formula & case & functional & maximum magnitude of the restoring force acting on the outgoing SiHCl₂ [eV/Å] & height gain of the SiHCl₂ at peak restoring force [Å] & SiHCl₂ desorption angle, measured from the normal as it comes clear [deg] & in-plane translational energy of SiHCl₂ on leaving the surface [eV] & kinetic part of the SiHCl₂ rovibrational energy at escape [eV] & kinetic energy in the slab upon escape of the SiHCl₂ species [eV] \\
\hline
Si(111), with one H on each top Si atom, then modified (added HCl: 5.2 per nm²) & recoil ejection of SiHCl2 from the surface, kick along the outward normal to the group SiHCl2 as a whole, which has 1 Si-Si bond to the surface and whose Si lies 2.82 Å below the highest atom, 1.15 nm² cell at 0 K, one trajectory after a recoil of 4.954 eV & r2SCAN molecular dynamics & 2.12 & 0.910 & 44 & 0.06 & 0.06 & 0.95 \\